[r²SCAN+rVV10] 2H-MoTe2, Mg_Mo (remark: this charge state isn't settled): Bader charge on Mg for defect charge state q = 0 = 1.62 e, Bader charge on Mg for defect charge state q = -1 = 1.63 e
[r²SCAN+rVV10] MgCl2(10-14) slab, top Mg atom (originally bonded to 5 Cl) carrying 1 SMe2, surface area of 1.56 nm² per cell: atomic charge of Mg from Bader analysis = 1.73 e, total ligand charge by Bader partitioning = 0.02 e, displacement of the Mg atom toward the vacuum = 0.34 Å, minimum Mg-surface bond length = 2.43 Å, residual coordination number of the Mg atom to the surface = 5